formula & space group & case & functional & result \\
\hline
CaBa₃Te₂Se₂ & Cmmm & - & HSE06 & computed band gap 2.43 eV \\
gamma-iron disilicide & - & biaxially strained by +1.5% in the (111) plane & LDA & N(E) within ~0.2 eV of E_F 0.849 states/eV per atom; average band velocity magnitude at E_F 4.080 10⁵ m/s \\